NaCu$_{3}$S$_{2}$ (C2/m) by r²SCAN+rVV10 -> frequency of the lowest Γ-point optical mode 21 cm⁻¹, maximum phonon frequency ω$_{max}$ at Γ (with NAC) 331 cm⁻¹
AlN2Cl3 (P63mc) by r²SCAN+D4 -> frequency of the lowest Γ-point optical mode 23 cm⁻¹, maximum phonon frequency ω$_{max}$ at Γ (with NAC) 2425 cm⁻¹
Cs$_{3}$AgS$_{2}$ (R-3c) by r²SCAN+rVV10 -> frequency of the lowest Γ-point optical mode 40 cm⁻¹, maximum phonon frequency ω$_{max}$ at Γ (with NAC) 361 cm⁻¹
NaCaBi (F-43m) by r²SCAN+rVV10 -> frequency of the lowest Γ-point optical mode 142 cm⁻¹, maximum phonon frequency ω$_{max}$ at Γ (with NAC) 175 cm⁻¹
CsNiI$_{3}$ (P6$_{3}$/mmc) by r²SCAN+rVV10 -> frequency of the lowest Γ-point optical mode 34 cm⁻¹, highest zone-centre vibrational wavenumber excluding the longitudinal-optical (LO) shift 171 cm⁻¹
KNa$_{2}$Cu$_{3}$Te$_{3}$ (P-6m2) by r²SCAN+rVV10 -> frequency of the lowest Γ-point optical mode 36 cm⁻¹, maximum phonon frequency ω$_{max}$ at Γ (with NAC) 203 cm⁻¹
AuI$_{2}$Br (P-1) by r²SCAN+rVV10 -> frequency of the lowest Γ-point optical mode 26 cm⁻¹, maximum phonon frequency ω$_{max}$ at Γ (with NAC) 210 cm⁻¹
TiCoB (P-62m) by r2SCAN -> frequency of the lowest Γ-point optical mode 213 cm⁻¹, highest zone-centre vibrational wavenumber excluding the longitudinal-optical (LO) shift 569 cm⁻¹
lithium tetrafluoroborate (LiBF$_{4}$) (Cmcm) by r²SCAN+rVV10 -> frequency of the lowest Γ-point optical mode 113 cm⁻¹, maximum phonon frequency ω$_{max}$ at Γ (with NAC) 1216 cm⁻¹
K4SeS2 (R-3m) by r²SCAN+rVV10 -> frequency of the lowest Γ-point optical mode 59 cm⁻¹, maximum phonon frequency ω$_{max}$ at Γ (with NAC) 251 cm⁻¹
colquiriite-type LiCaCrF$_{6}$ by r²SCAN+U -> frequency of the lowest Γ-point optical mode 95 cm⁻¹, highest zone-centre vibrational wavenumber excluding the longitudinal-optical (LO) shift 639 cm⁻¹
ordered Cs$_{0.5}$Rb$_{0.5}$Cl (P4/mmm) by r²SCAN+rVV10 -> frequency of the lowest Γ-point optical mode 51 cm⁻¹, maximum phonon frequency ω$_{max}$ at Γ (with NAC) 173 cm⁻¹